Simulation summary

When Pt4ZnAl3(100) surface (space group I4/mmm) (film thickness 6.0 Å) is calculated with r²SCAN+SOC, the WF is 4.8 eV.
When Ir8Pt(101) surface (space group I4/mmm) (film thickness 13.9 Å) is calculated with WC, the WF is 5.4 eV.